- Bi₃AsSe₆ (Cm): MACE-MPA-0+D3(BJ) (machine-learned potential) E_form -0.36 eV/atom
- K₄AgAuSbAs (Cm): PET-MAD-S 1.6 (machine-learned potential) E_form -0.57 eV/atom